Computed values

GdPaIr4 (F-43m) was studied in r2SCAN, where its shear modulus equals 89 GPa and its Young's modulus equals 236 GPa.

MnSbO2F4 (P1) was studied in r²SCAN+U, where its shear modulus equals 40.1 GPa and its Young's modulus equals 93 GPa.

Within r²SCAN+rVV10, K2PaF7 (C2/c) is found to have a shear modulus of 16 GPa and a Young's modulus of 44 GPa.

ScCoB4 (Cmmm) was studied in r2SCAN, where its shear modulus equals 189 GPa and its Young's modulus equals 447 GPa.

NaTl3Cl4 (I-43m) was studied in r²SCAN+rVV10, where its shear modulus equals 3 GPa and its Young's modulus equals 9 GPa.

ZnCN2 (I-42d) was studied in r²SCAN+rVV10, where its shear modulus equals 23 GPa and its Young's modulus equals 64 GPa.

Within r2SCAN, Ti2MoN3 (P-62m) is found to have a shear modulus of 187 GPa and a Young's modulus of 467 GPa.

Within PBE, C14 HfMn2 (P63/mmc) is found to have a shear modulus of 35.2 GPa and a Young's modulus of 99 GPa.

Within r2SCAN, D022 Pd3In is found to have a shear modulus of 48 GPa and a Young's modulus of 131 GPa.

Within r2SCAN, CsLiGeF6 (Imma) is found to have a shear modulus of 15 GPa and a Young's modulus of 40 GPa.

Within PBE, PbFCl-type ZrOS is found to have a shear modulus of 86 GPa and a Young's modulus of 221 GPa.

Within r2SCAN, Co5Be4Si (P4/m) is found to have a shear modulus of 155 GPa and a Young's modulus of 378 GPa.

Nd2Os3Si3 (P4/nmm) (no spin) was studied in r2SCAN, where its shear modulus equals 68.3 GPa and its Young's modulus equals 170 GPa.

GdCoIr2B2 (Cmmm) was studied in r2SCAN, where its shear modulus equals 142.7 GPa and its Young's modulus equals 357 GPa.

Within r2SCAN, Gd2ReRu3 (P63/mmc) is found to have a shear modulus of 35.9 GPa and a Young's modulus of 101 GPa.

HgNiMnO4 (Imma) was studied in PBE, where its shear modulus equals 35 GPa and its Young's modulus equals 97 GPa.

Within r²SCAN+rVV10, TlLaSiS4 (P21/m) is found to have a shear modulus of 12 GPa and a Young's modulus of 32 GPa.

LaGeAsO6 (P312) was studied in r2SCAN, where its shear modulus equals 71 GPa and its Young's modulus equals 187 GPa.

ZrBi (Cmcm) was studied in PBE, where its shear modulus equals 48 GPa and its Young's modulus equals 122 GPa.

Within r2SCAN, HfCo2Zn (Fm-3m) is found to have a shear modulus of 74 GPa and a Young's modulus of 189 GPa.

Within r²SCAN+rVV10, LiBO2 (P21/c) is found to have a shear modulus of 42.3 GPa and a Young's modulus of 105 GPa.

PdPt2Hg (R-3m) (no spin) was studied in r2SCAN, where its shear modulus equals 42 GPa and its Young's modulus equals 117 GPa.

Within r2SCAN, ScMgAl (Cmmm) is found to have a shear modulus of 37 GPa and a Young's modulus of 93 GPa.

U2Cr (P6/mmm) (no spin) was studied in r2SCAN, where its shear modulus equals 112 GPa and its Young's modulus equals 283 GPa.